Calculated properties

When unstrained InP (zincblende, F-43m) is measured, the band gap is 1.34 eV (300 K, direct). HSE06 predicts that zinc-blende InP (F-43m) (+1.8% shear strain between [001] and [110]) has a computed minimum direct band gap of 1.305 eV, a total energy per atom referenced to zero strain of 1.222 meV per atom and a shear stress τ of 0.847 GPa. HSE06 gives AlGa<sub>6</sub>ScN<sub>8</sub> (P-42m, #111) a computed minimum direct band gap of 3.702 eV. HSE06 gives InKO<sub>2</sub> (P6<sub>3</sub>/mmc, #194) a computed minimum direct band gap of 3.786 eV. DD-r²SCANH gives H2AlBr5 (P1) a computed minimum direct band gap of 7.273 eV. HSE06 gives Ba3CaTa2O9 (P-3m1) a computed minimum direct band gap of 5.054 eV. LDA predicts that YInSc<sub>2</sub>N<sub>4</sub> (Cmmm, #65) has a computed minimum direct band gap of 0.689 eV. r²SCAN0 predicts that MgBeZn2Se4 (R3m) has a computed minimum direct band gap of 3.925 eV. HSE06 gives CaBa<sub>2</sub>Se<sub>3</sub> (P-3m1, #164) (on the lattice of Ba2CaTe3) a computed minimum direct band gap of 3.046 eV.